Calculated properties

Crystal	Symmetry	System	Theory	Remark	Result
wurtzite aluminum nitride	-	defect pair of a carbon-for-nitrogen substitution and a magnesium-for-aluminum substitution (C_N–Mg_Al), charge 0, spin 1, about Cs symmetry, nucleus: C with 3 Al at 1.95 to 2.03 Å and 1 Mg at 2.24 Å, part of the defect and with the most spin	hybrid DFT (HSE06)	the ground state is unsure	smallest-magnitude principal value of the ¹³C hyperfine tensor -41.8 MHz; middle principal component of the carbon-13 HFC tensor (ordered by magnitude) 45.4 MHz; largest-magnitude principal value of the ¹³C hyperfine tensor 55.2 MHz; core contribution to A_iso(¹³C) -69.7 MHz
reaction Cu(hfac)(cod)(g) + 21/4 N2O(g) → Cu(s) + cod(g) + 5/4 CF4(g) + 7/2 CO2(g) + 1/4 CO(g) + 21/4 N2(g) + HF(g)	-	cod: 1,5-cyclooctadiene, hfac: hexafluoroacetylacetonate	optB88-vdW//rev-vdW-DF2	this method missed its lab check, putting depositions too far uphill	ΔE_elec of reaction -13.58 eV; ΔG at 200 °C with each gas at 1 bar -18.27 eV; ΔG at 300 °C with each gas at 1 bar -19.16 eV; ΔG at 400 °C with each gas at 1 bar -20.05 eV
a-GaZnO (Ga:Zn = 1:5)	-	O atom (bonded to 4 Zn; 3.91 Å from the defect) at interstitial H (charge +1; as a hydroxyl; nearest metals Zn at 2.4 Å, Ga at 2.5 Å, Zn at 2.6 Å, Zn at 2.6 Å and Zn at 2.8 Å)	LAK on r2SCAN geometries	such values missed their lab check; a learned potential made the glass; includes a lasting rearrangement of the glass; the sign means little, as η is near 1	NQCC C_Q for ¹⁷O 2.21 MHz
3C-SiC (F-43m) containing 1.5×10²¹ cm⁻³ of substitutional O_Si (3.12% of the Si sublattice)	-	periodic array of neutral dopants, at the undoped r2SCAN lattice, lowest competing form, site symmetry 3m	DFT (r2SCAN)	not checked against measurements	energy relative to the lowest-energy form with site symmetry mm2 0.43 eV; mean radius R_1 of the first coordination shell of O 2.003 angstrom; shortest O nearest-neighbor distance 1.502 angstrom; longest O nearest-neighbor bond length 2.170 angstrom; distance of O from the ideal lattice position 0.34 angstrom
cubic Sc2O3	Ia-3	interstitial H, net spin 1 μB at charge 0 and 0 μB at charge -1	DFT (r2SCAN)	one charge is never the lowest (negative U); such energies were too low in their lab check	vertical photoluminescence energy for electron capture at charge 0 1.43 eV; vertical photoionization energy for electron emission from charge state -1 4.15 eV; vertical transition energy for radiative hole capture, initial charge state -1 0.29 eV; vertical photoionization energy for hole emission from charge state 0 3.01 eV
InGaZnO4 in a low-density amorphous state at 5.53 g/cm³	-	O atom (of a hydroxyl; neighbours Zn at 1.98 Å (which has 4 O), In at 2.15 Å (5 O), In at 2.49 Å (6 O); H at 1.020 Å; 1.02 Å from the defect) at interstitial H (charge +1; as a hydroxyl; nearest metals Zn at 2.3 Å, Ga at 2.5 Å, In at 2.6 Å, Zn at 2.8 Å and In at 2.9 Å)	LAK with a full core hole on r2SCAN geometries	such values missed their lab check; a learned potential made the glass	oxygen K-edge absorption threshold shift ΔE relative to the same atom in the absence of the defect 1.97 eV; O K-edge NEXAFS centroid shift referenced to the same atom without the defect 1.01 eV
reactant complex of the gas-phase ligand exchange Cu(acac)2 + SiH(CH3)3 → CuH(acac) + Si(CH3)3(OC(CH3)(CHC(CH3)(O)))	-	doublet; acac: acetylacetonate	r2SCAN-D4//ωB97X-D3(BJ)	not checked against measurements	relative enthalpy at 298 K (vs. separated reactants) -23.5 kJ/mol
a-SiO2 with OH coverage of 4.1 nm⁻²	-	Si atom (in I2Si; bonded to 2 I, and to 2 O of the surface) of the adsorbed product of the step O-H* + O-SiI3* → (O)2SiI2* + HI (earlier: SiI4 binds at O-H and loses I as HI), coverage 0.69 per nm²	r2SCAN ΔSCF on r2SCAN+rVV10 geometries	not checked against measurements; one small patch, and a learned potential made the glass; the surface is metastable, as it has a lower form; the product may have lower forms	ΔBE(Si 2p3/2) vs. gas-phase SiI4 (reference Si bonded to 4 I) 0.07 eV; initial-state term of ΔE_B(Si 2p3/2) relative to Si attached to 4 I in SiI4 gas -0.03 eV; screening term in ΔE_B(Si 2p3/2) relative to Si bound to 4 I in SiI4(g) 0.10 eV
hexagonal molybdenum phosphide	P-6m2	interstitial nitrogen (N_i), most stable site, N next to 1 P and 3 Mo, host P displaced off the lattice sites, N taken from N2 gas	RPBE on rescaled r2SCAN geometries	not checked against measurements	heat of solution without zero-point correction 2.87 eV; solution energy with zero-point vibrational energy (ZPVE) evaluated at the r2SCAN level 2.93 eV
amorphous In-Ga-Zn oxide (In:Ga:Zn = 2:1:3)	-	Zn atom (bonded to 4 O; to 5 O without the defect; 3.98 Å from the defect) at an O vacancy holding two H (charge 0; as two H on metals; the missing O was bonded to 1 Ga and 3 Zn; nearest metals Zn at 1.9 Å, Zn at 2.0 Å, Zn at 2.5 Å, Ga at 3.2 Å and Zn at 3.3 Å)	DFT (r2SCAN)	such values missed their lab check; a learned potential made the glass	⁶⁷Zn C_Q -18.9 MHz; quadrupole asymmetry parameter η 0.65
corundum (alumina)	-	defect pair of a carbon-for-oxygen substitution and a fluorine-for-oxygen substitution (C_O–F_O), in its lowest form at each charge	DFT (r2SCAN)	the pair may not be bound; the spin is unsure; its two charges lie on unlike sites or axes; not checked against measurements	E(2+/+) - E_VBM 1.64 eV; pressure derivative of the (+2/+1) level position above the valence-band maximum -8 meV/GPa; pressure derivative of the (+2/+1) level depth below the conduction-band minimum 58 meV/GPa
a-InGaO (In:Ga = 1:5)	-	Ga atom (bonded to 4 O at 1.83 to 1.95 Å), defect-free, quenched sample 7	HSE06 on r2SCAN geometries	such values missed their lab check; a learned potential made the glass	⁷¹Ga NMR quadrupolar coupling parameter C_Q 26.6 MHz